Simulation summary

## nonpolar orthorhombic Pbcn polymorph of HfO$_2$ at an Co cation fraction of 3.12% and a compensating O-vacancy site fraction of 1.56%, zero stress, one Hf$_{31}$CoO$_{63}$ special quasirandom structure (SQS)
r2SCAN+rVV10 results
remark: not checked against measurements
shortest edge of the pseudocubic cell: 4.904 Å
middle edge of the pseudocubic cell: 5.203 Å
longest edge of the pseudocubic cell: 5.699 Å

## a single Cu adatom on Mo(110) with Au in a quarter of its top layer
r2SCAN+rVV10 results
remark: the added element's arrangement is assumed
distance to the nearest Mo atom (at the easiest hop's saddle): 2.42 Å
height above the clean surface's outermost atom (at the easiest hop's saddle): 1.72 Å
Bader charge (at the easiest hop's saddle): -0.01 e
magnitude of its Hirshfeld spin moment (at the easiest hop's saddle): 0.00 μB

## gaseous Mn(EtCp)2⁺, triplet, cation of: bis(ethylcyclopentadienyl)manganese
ωB97M-V//ωB97X-D3(BJ) results
electronic energy of the quintet relative to the triplet: 0.35 eV

## gas-phase dissociation Te(SiMe3)F⁻ (rearranged) → Te(SiMe3)⁻ + F
ωB97M-V//ωB97X-D3(BJ) results
remark: not checked against measurements
dissociation energy at 0 K: 3.25 eV